Simulation summary

crystal & symmetry & case & functional & remark & result & experimental value \\
\hline
Sr2Pb4Te5S & C2/m & on the lattice of Sr2Sn4Te5S & HSE06 & - & average nearest-neighbor distance 3.099 angstrom; mean Pb-site bond distance (CN = 6) 3.181 angstrom & - \\
Ti2W3N5 & P-6m2 & - & HSE06 & - & calculated band gap Eg 0.0 eV & - \\
BaLaZn2Sb2 & P-3m1 & - & PET-MAD-S 1.6 (machine-learned potential) & without LO-TO splitting & highest phonon wavenumber at q = 0 (without LO–TO splitting) 171 1/cm & - \\
Ti5NbC3 & P31m & - & SG4 & - & E_form -0.6 eV/atom & - \\
HfMoS2Te2 & P-6m2 & - & LDA & doubtful: it includes the strain energy of another functional's geometry & E_form -0.9 eV/atom & - \\
Li4Sr3SnGeN6 & Cm & - & PBEsol & doubtful: the cell and its end members may not have kept one structure & mixing energy relative to Li4Sr3Ge2N6 and Li4Sr3Sn2N6 in the C2/m structure 5.094 meV/atom & - \\
At2Cl & C2 & constrained to the At2Br lattice & r²SCAN+D3(BJ) & - & wavenumber of the lowest-lying optical phonon at the Brillouin zone centre (negative if imaginary) 16.75 1/cm & - \\
ScHfRuCo & F-43m & - & PBEsol & - & K0 172 GPa & - \\
Hf2SiGeO8 & I-4m2 & - & PET-OMAD-S (machine-learned potential) & - & polycrystalline shear wave velocity 3.653 km/s; θD^el 544.8 K & - \\
Au2Sn & P4/nmm & - & MACE-MPA-0 (machine-learned potential) & - & atomic volume 21 Å³ per atom & - \\
Mg2Cu3Zn3 & Amm2 & - & HSE06 & doubtful: it includes the strain energy of another functional's geometry & E_form -0.1 eV/atom & - \\
In4AsP3 & Cm & - & GFN1-xTB (tight binding) & - & wavenumber of the lowest-lying optical phonon at the Brillouin zone centre (negative if imaginary) 33.10 1/cm & - \\
Ba2MgF6 & I4/mmm & - & PBEsol+D3 & - & atomic volume 14 Å³ per atom & - \\
HfTaB4 & Immm & - & r²SCAN+D3(BJ)-ATM+SOC & - & density of electronic states g(E) within roughly 0.2 eV on either side of the Fermi level 0.216 states/eV per atom & - \\
ScGaAlN3 & I4mm & at 2.5 gigapascals & PBEsol & - & atomic volume 10 Å³ per atom & - \\
MgNiO2 & I41/amd & - & MACE-MPA-0 (machine-learned potential) & not the ground state & single-crystal elastic constant C44 106.9 GPa; Hill-averaged Poisson ratio 0.245; polycrystalline longitudinal sound velocity 7.576 km/s; polycrystalline shear wave velocity 4.404 km/s; θD^el 684.0 K & - \\
27R-SiC & R3m & - & HSE06 & - & calculated direct band gap 4.210 eV & SiC (cubic, F-43m): smallest direct gap 6.0 eV (300 K) \\
ZnRu2B2 & P4/mbm & constrained to the MgRu2B2 lattice & r²SCAN & - & density of electronic states g(E) within roughly 0.2 eV on either side of the Fermi level 0.376 states/eV per atom & - \\
K2Pd3Se4 & Fmmm & - & HSE06 & - & calculated density 4.955 g cm⁻³; average nearest-neighbor distance 2.711 angstrom; unit-cell edge length a 6.437 angstrom; b 10.98 angstrom; c lattice constant 13.53 angstrom; mean K-site bond distance (CN = 17) 3.804 angstrom & - \\
GdSc3In2N6 & P3m1 & - & HSE06 & - & E_form -1.2 eV/atom & - \\
Sc4SSe3Te2 & R3m & - & MS-PBEl & - & mh* (harmonic average over directions) 0.476 m₀ & - \\
MgHg3ZnTe5 & R3m & uniaxial strain ∥ [11-20]: -2.4% & r²SCAN & - & unit-cell edge length a 4.582 angstrom; c lattice constant 56.21 angstrom; calculated density 6.598 g cm⁻³; average nearest-neighbor distance 2.765 angstrom; shortest Hg–neighbor distance in the first coordination shell 2.813 angstrom; longest Hg bond length in the first coordination shell 2.842 angstrom & - \\
Ba2SrZnS4 & Cmmm & - & r²SCAN & without LO-TO splitting & highest phonon wavenumber at q = 0 (without LO–TO splitting) 277 1/cm & - \\
NbNiCuIn & F-43m & constrained to the HfNiCuIn lattice & r²SCAN & - & wavenumber of the lowest-lying optical phonon at the Brillouin zone centre (negative if imaginary) 118.8 1/cm & - \\